As measured, MgO (NaCl type, Fm-3m) at ambient pressure has a band gap of 8.0 eV. At the hybrid DFT (HSE06) level, CsCl-type magnesium monoxide (at 4 GPa) shows a calculated band gap of 4.50 eV.
At the WC level, KIBr2 (P63/mmc) shows a calculated band gap of 1.68 eV.
In experiments on CdO (Fm-3m), the optical gap is 2.3 eV (undoped). At the hybrid DFT (HSE06) level, tetragonal CdO (cadmium monoxide) (#131) shows a calculated band gap of 0.00 eV.
According to DFT (r2SCAN), monoclinic GaAl3As2P2 (#6) has a calculated band gap of 1.77 eV.
At the DFT (r2SCAN) level, rhombohedral SiCl3 (#148) shows a calculated band gap of 5.65 eV.
According to B1WC, orthorhombic Cd2HgZnSeTe3 (#25) has a calculated band gap of 1.11 eV.
At the hybrid DFT (HSE06) level, monoclinic Rb2AgTlF6 (#12) (uniaxial [100] strain of -1%) shows a calculated band gap of 2.69 eV.
At the MS1 level, orthorhombic C4H6I2N2Zn (#63) (at 8 GPa) shows a calculated band gap of 3.33 eV.